Pb3S2Se (P6_3/mmc, hexagonal) by r2SCAN → calculated density 6.314 g cm⁻³, mean NN distance 2.934 Å, unit cell dimension a 5.084 Å, c-axis length 17.97 Å, average Pb-site bond length (4 nearest neighbors) 2.940 Å
Fe4Pt3Ni (I4/mmm, tetragonal) by SOGGA11 → net magnetic moment μ 1.59 Bohr magnetons per atom